{"formula": "PtSSe/PtS2 heterobilayer (PtSSe on top, ordered Se-Pt-S from the bottom) at the midpoint between the AbC AbC and AbC BcA stackings", "case": "sites lettered from the bottom, anions in capitals, strained to a common lattice", "xc": "optB86b-vdW", "remark": "not checked against measurements", "potential step (top vacuum minus bottom vacuum) [mV]": -533.9}